Compound; Space group; System; Functional; Ground-state q_Bader(Ta) [e]
monoclinic HfO2; P21/c; C on O's site next to Ta on Hf's site, charge -1, on the O site with 4 Hf at 2.14 to 2.25 Å, atom: Ta with 1 C at 1.96 Å and 6 O at 2.02 to 2.28 Å, part of the defect; r²SCAN; 2.65